Computed values

[r²SCAN+D3, for the best-conducting or the mean polarisation] Ba2N in No. 166: ħω at interband Im ε = 1 (best-conducting or mean polarization) = 0.34 eV
[r²SCAN, for the best-conducting or the mean polarisation] ZrBrCl2 in No. 63: ħω at interband Im ε = 1 (best-conducting or mean polarization) = 0.40 eV, energy ħω_pl of the lowest plasma resonance (highest-conductivity or mean polarisation) = 2.18 eV
[r²SCAN+rVV10, for the best-conducting or the mean polarisation] LuTe in No. 194: ħω at interband Im ε = 1 (best-conducting or mean polarization) = 0.42 eV, energy ħω_pl of the lowest plasma resonance (highest-conductivity or mean polarisation) = 16.69 eV
[r²SCAN, for the best-conducting or the mean polarisation] BaHg3Te in No. 129: ħω at interband Im ε = 1 (best-conducting or mean polarization) = 0.94 eV
[r²SCAN+rVV10, for the best-conducting or the mean polarisation] Li4CoH4 in No. 87: ħω at interband Im ε = 1 (best-conducting or mean polarization) = 0.40 eV, energy ħω_pl of the lowest plasma resonance (highest-conductivity or mean polarisation) = 14.39 eV
[r²SCAN+rVV10, for the best-conducting or the mean polarisation] AgScOBr in No. 59: ħω at interband Im ε = 1 (best-conducting or mean polarization) = 4.05 eV, energy ħω_pl of the lowest plasma resonance (highest-conductivity or mean polarisation) = 1.99 eV
[r²SCAN+rVV10, for the best-conducting or the mean polarisation] TlTh2Te6 in No. 71: ħω at interband Im ε = 1 (best-conducting or mean polarization) = 1.01 eV
[r²SCAN, for the best-conducting or the mean polarisation] NaSr3F6 in No. 166: ħω at interband Im ε = 1 (best-conducting or mean polarization) = 10.40 eV, energy ħω_pl of the lowest plasma resonance (highest-conductivity or mean polarisation) = 1.72 eV
[r²SCAN, for the best-conducting or the mean polarisation] KSe in No. 176: ħω at interband Im ε = 1 (best-conducting or mean polarization) = 3.48 eV, energy ħω_pl of the lowest plasma resonance (highest-conductivity or mean polarisation) = 1.73 eV
[r²SCAN, for the best-conducting or the mean polarisation] YAl2Ge2 in No. 164: ħω at interband Im ε = 1 (best-conducting or mean polarization) = 0.33 eV, energy ħω_pl of the lowest plasma resonance (highest-conductivity or mean polarisation) = 15.39 eV
[r²SCAN+rVV10, for the best-conducting or the mean polarisation] CuPtAsS2 in No. 36: ħω at interband Im ε = 1 (best-conducting or mean polarization) = 0.60 eV
[r²SCAN+rVV10, for the best-conducting or the mean polarisation] TaNbN2Cl2 in Pmm2: ħω at interband Im ε = 1 (best-conducting or mean polarization) = 0.35 eV, energy ħω_pl of the lowest plasma resonance (highest-conductivity or mean polarisation) = 2.79 eV